Formula & Space group & Functional & Result \\
\hline
orthorhombic ZnBeTe$_2$ & Pmn2$_1$, no. 31 & HSE06 & calculated direct band gap 2.63 eV; bandgap calculated with spin–orbit coupling (SOC) 2.35 eV; calculated direct band gap with SOC 2.35 eV \\
rhombohedral CoO & R-3m, no. 166 & r2SCAN+U & calculated direct band gap 3.13 eV \\
tetragonal TlAgCu$_2$F$_8$ & I422, no. 97 & HSE06 & calculated direct band gap 2.34 eV; bandgap calculated with spin–orbit coupling (SOC) 2.22 eV \\
monoclinic Na$_2$NpTiS$_4$ & P2/m, no. 10 & HSE06 & calculated direct band gap 1.03 eV \\
orthorhombic Rb$_2$AgBrF$_3$ & Amm2, no. 38 & HSE06 & calculated direct band gap 1.82 eV \\
monoclinic Mg$_2$FeI$_6$ & C2/m, no. 12 & HSE06 & calculated direct band gap 3.34 eV; bandgap calculated with spin–orbit coupling (SOC) 3.05 eV \\
MnAl$_2$O$_4$ spinel & - & GW (G0W0@r2SCAN) & calculated direct band gap 5.28 eV; bandgap calculated with spin–orbit coupling (SOC) 5.27 eV; renormalisation factor Z at the valence-band maximum 0.77; quasiparticle weight at the conduction band minimum 0.85 \\
orthorhombic Ra$_2$YCu$_2$CoO$_7$ & Pmmm, no. 47 & HSE06 & calculated direct band gap 1.69 eV; bandgap calculated with spin–orbit coupling (SOC) 1.68 eV \\